Calculated properties

tetragonal La5Cu4Zn(101) slab (P4/mmm, No. 123), 10.6 Å thin film by vdW-DF -> average DOS within approximately ±0.2 eV of the Fermi level 0.985 states/eV per atom
cubic TiIr6Rh (Fm-3m, No. 225), Fe substituting for Rh, site fraction 1/4 by MACE-MPA-0 (machine-learned potential) -> substitutional energy 0.10 eV
monoclinic TiMo2S5Se (Cm, No. 8), atomically thin sheet, 2 ML by r2SCAN+D3(BJ) (remark: doubtful) -> valence band maximum below the vacuum level 6.09 eV
monoclinic MnTa2S6 (C2/m, No. 12), atomically thin sheet, layer number N = 1 by HSEsol -> calculated band gap E_g 0.00 eV
rhombohedral Nb4W2RuCu (R-3m, No. 166), Ta substituting for W, site fraction 1/8 by BEEF-vdW (remark: doubtful: it includes the strain energy of another functional's geometry) -> substitutional energy 0.08 eV
trigonal CoAuIn3(11-20) slab (P3m1, No. 156), 4.5 Å thin film by BEEF-vdW (remark: doubtful: it includes the strain energy of another functional's geometry) -> surface energy 0.65 J/m^2
tetragonal Hf4Se (I-42d, No. 122) by DFT-PBEsol -> calculated band gap E_g 0.00 eV
BaVNiP2 (I-4m2), (100) surface, 3.9 Å film by DFT-PBEsol -> largest local spin magnetic moment μ_spin 0.977 Bohr magnetons
rhombohedral HfZrSnS6 (R3, No. 146), atomically thin sheet, layer number N = 1 by optB88-vdW (remark: doubtful: it includes the strain energy of another functional's geometry) -> formation energy per atom -1.20 eV atom⁻¹
monoclinic Na2AcBiSe4 (P2/m, No. 10) by DFT-r2SCAN -> a 7.452 Å, cell parameter along the b axis 4.362 Å, cell length c 7.523 Å
TiNb4C4 (I4/m), (001) surface, 4.4 Å film by DFT-HSE06 (remark: doubtful: it includes the strain energy of another functional's geometry) -> surface energy 2.01 J/m^2
Y3Ag2In (P4/mmm) by SevenNet-l3i5 (machine-learned potential) -> lowest ω_opt(Γ) (< 0 if imaginary) 54.51 cm-1
Sc2CoGa (Fm-3m), (110) surface, 4.5 Å film by DFT-HSE06 (remark: not the ground state; doubtful: it includes the strain energy of another functional's geometry) -> surface energy 1.75 J/m^2
tetragonal MgY2AlN (P4/mmm, No. 123), O substituting for N, site fraction 1/8 by MACE-MPA-0 (machine-learned potential) -> substitutional energy -3.03 eV
tetragonal Co2Cu2Al (I4/mmm, No. 139) by BEEF-vdW -> net spin moment 0.25 μB per atom
rhombohedral AISe (R-3m, No. 166), Ga substituting for In, site fraction 1/7 by MACE-MPA-0 (machine-learned potential) -> substitutional energy 0.28 eV
RhAl3 (P63/mmc), (0001) surface, 7.7 Å film by rev-vdW-DF2 -> average DOS within approximately ±0.2 eV of the Fermi level 0.592 states/eV per atom
orthorhombic In3Ga3As5Sb (Pmm2, No. 25), Bi substituting for Sb, site fraction 1/4 by optB88-vdW (remark: doubtful: it includes the strain energy of another functional's geometry) -> substitutional energy 0.40 eV
rhombohedral La2Zr3Zn2 (R3m, No. 160) by vdW-DF-cx (remark: doubtful: it includes the strain energy of another functional's geometry) -> formation energy per atom -0.05 eV atom⁻¹
ScGeTe3, atomically thin sheet by DFT-HSE06 -> work function φ 5.47 eV
orthorhombic ordered In0.6Ga0.4Sb (F222, No. 22), As substituting for Sb (site 3 of 3), site fraction 1/15 by DFT-r2SCAN -> a 6.346 Å, cell parameter along the b axis 6.348 Å, cell length c 31.93 Å, average of the 4 shortest interatomic distances from the doping site 2.665 Å, volume change per atom -1.399 %
trigonal CoAu2AgIn(11-20) slab (P3m1, No. 156), 4.3 Å thin film by DFT-PBEsol (remark: doubtful: the cells may differ in a second way, such as a distortion that only some of them made, so their differences needn't come from the stated change) -> surface energy 0.93 J/m^2
Co4ZnGa3 (P4/mmm), neutral Co vacancy (next to 4 Ga and 4 Zn), 32-atom cell by DFT-r2SCAN -> average DOS within approximately ±0.4 eV of the Fermi level 0.449 states/eV per atom
TaWS3Se (Cm), Sb substituting for Ta, 16.7% Sb by rVV10 -> average DOS within approximately ±0.4 eV of the Fermi level 0.365 states/eV per atom
orthorhombic Ir6NiGa5(001) slab (Immm, No. 71), 6.4 Å thin film by DFT-HSE06 (remark: doubtful: it includes the strain energy of another functional's geometry) -> surface energy 1.83 J/m^2
rhombohedral Ba2Pt6GaAs (R-3m, No. 166) by PET-OMat-S (machine-learned potential) (remark: without LO-TO splitting) -> top zone-centre optical mode 265 cm-1
orthorhombic Ba2CuO3 (Immm, No. 71), As substituting for O (next to 2 Cu), site fraction 1/15 by DFT-PBEsol -> average DOS within approximately ±0.4 eV of the Fermi level 0.219 states/eV per atom
rhombohedral In3Ga4P7 (R3m, No. 160), neutral P antisite on the Ga site (site 1 of 4), simulation box of 42 atoms by DFT-r2SCAN -> calculated widest gap in the density of states around E_F 0.268 eV, calculated energy gap between occupied and unoccupied states 0.268 eV
tetragonal ZrMoO4(110) slab (I41/amd, No. 141), 8.8 Å thin film by HISS -> electron affinity (EA) 2.17 eV
triclinic dipotassium dimolybdate (P-1, No. 2), S substituting for O (site 3 of 7), site fraction 1/28 by DFT-PBEsol -> calculated widest gap in the density of states around E_F 2.408 eV, calculated energy gap between occupied and unoccupied states 2.408 eV
trigonal TiPtSTe3 (P3m1, No. 156) by rVV10 -> average DOS within approximately ±0.4 eV of the Fermi level 0.673 states/eV per atom, DOS spin polarization near E_F 19.45 %, largest local spin magnetic moment μ_spin 0.224 Bohr magnetons
Li2TlCl3, (010) film, about 8 Å thick (on the ordered crystal's own axes), with In for the outermost Tl by HISS+SOC -> calculated band gap E_g 4.33 eV